Computed values

- NASICON-type CaZr₄(PO₄)₆, mobile holes (h⁺): r2SCAN with spin–orbit coupling (remark: The holes are so heavy that they may hop rather than move in bands, which the calculation assumes) highest power factor normalised by the relaxation time at 300 K 3.4 ×10¹⁰ W/(m K² s), highest power factor normalised by the relaxation time at 600 K 3.6 ×10¹⁰ W/(m K² s), highest power factor normalised by the relaxation time at 900 K 3.6 ×10¹⁰ W/(m K² s)
- Sr₄Bi₂S [Cmce, orthorhombic], mobile holes (h⁺): r2SCAN with spin–orbit coupling (remark: The undoped crystal's own electrons and holes change the coefficient by 10 μV/K or more up to 10¹⁸ per cm³ at 900 K, and the second set's often at heavier doping and lower temperature too. Those values hang on the gap, and on giving electrons and holes the same relaxation time. r2SCAN usually makes a gap too narrow. HSE06 gives these bands a gap of 0.62 eV) highest power factor normalised by the relaxation time at 300 K 3.3 ×10¹⁰ W/(m K² s), highest power factor normalised by the relaxation time at 600 K 9.3 ×10¹⁰ W/(m K² s), highest power factor normalised by the relaxation time at 900 K 14 ×10¹⁰ W/(m K² s)
- AgPSe₃F₆ [C2/m, monoclinic], conduction-band electrons: HSE06 with spin–orbit coupling highest power factor normalised by the relaxation time at 300 K 6.0 ×10¹⁰ W/(m K² s), highest power factor normalised by the relaxation time at 600 K 8.5 ×10¹⁰ W/(m K² s), highest power factor normalised by the relaxation time at 900 K 10 ×10¹⁰ W/(m K² s)
- CdZnTe2 [Cm], electrons: r2SCAN with spin–orbit coupling maximum PF/τ at 900 K with a Seebeck coefficient of at least 100 μV/K in magnitude 6.2 ×10¹⁰ W/(m K² s)
- In4GeS4 [Pa-3], electrons: r2SCAN with spin–orbit coupling highest power factor normalised by the relaxation time at 300 K 1.6 ×10¹⁰ W/(m K² s), highest power factor normalised by the relaxation time at 600 K 4.4 ×10¹⁰ W/(m K² s), highest power factor normalised by the relaxation time at 900 K 7.6 ×10¹⁰ W/(m K² s)
- HgC4N3H5Cl2 [P21/m], electrons: r2SCAN with spin–orbit coupling highest power factor normalised by the relaxation time at 300 K 4.3 ×10¹⁰ W/(m K² s), highest power factor normalised by the relaxation time at 600 K 11 ×10¹⁰ W/(m K² s), highest power factor normalised by the relaxation time at 900 K 16 ×10¹⁰ W/(m K² s)
- Sn(SO₃)₂ [P2₁/c, monoclinic], mobile holes (h⁺): HSE06 with spin–orbit coupling highest power factor normalised by the relaxation time at 300 K 6.4 ×10¹⁰ W/(m K² s), highest power factor normalised by the relaxation time at 600 K 14 ×10¹⁰ W/(m K² s), highest power factor normalised by the relaxation time at 900 K 19 ×10¹⁰ W/(m K² s)
- BaYF5 [C2/c], electrons: r2SCAN with spin–orbit coupling highest power factor normalised by the relaxation time at 300 K 16 ×10¹⁰ W/(m K² s), highest power factor normalised by the relaxation time at 600 K 25 ×10¹⁰ W/(m K² s), highest power factor normalised by the relaxation time at 900 K 27 ×10¹⁰ W/(m K² s)
- NaBeB3O6 [Pna21], electrons: HSE06 with spin–orbit coupling highest power factor normalised by the relaxation time at 300 K 3.4 ×10¹⁰ W/(m K² s), highest power factor normalised by the relaxation time at 600 K 9.2 ×10¹⁰ W/(m K² s), highest power factor normalised by the relaxation time at 900 K 16 ×10¹⁰ W/(m K² s)
- Cd(CH₄N₂S)₂(SCN)₂·2H₂O [P1̄, triclinic], conduction-band electrons: HSE06 with spin–orbit coupling highest power factor normalised by the relaxation time at 300 K 14 ×10¹⁰ W/(m K² s), highest power factor normalised by the relaxation time at 600 K 19 ×10¹⁰ W/(m K² s), highest power factor normalised by the relaxation time at 900 K 18 ×10¹⁰ W/(m K² s)
- sibirskite (CaBO₂(OH)), conduction-band electrons: r2SCAN with spin–orbit coupling highest power factor normalised by the relaxation time at 300 K 3.1 ×10¹⁰ W/(m K² s), highest power factor normalised by the relaxation time at 600 K 8.5 ×10¹⁰ W/(m K² s), highest power factor normalised by the relaxation time at 900 K 16 ×10¹⁰ W/(m K² s)
- LiBaBS₃ [P2₁/c, monoclinic], mobile holes (h⁺): HSE06 with spin–orbit coupling highest power factor normalised by the relaxation time at 300 K 6.8 ×10¹⁰ W/(m K² s), highest power factor normalised by the relaxation time at 600 K 16 ×10¹⁰ W/(m K² s), highest power factor normalised by the relaxation time at 900 K 22 ×10¹⁰ W/(m K² s)